Simulation summary

At the PBE level, 4H-silicon carbide [P63mc] shows an energy relative to the P3m1 structure of -227.6 meV/atom.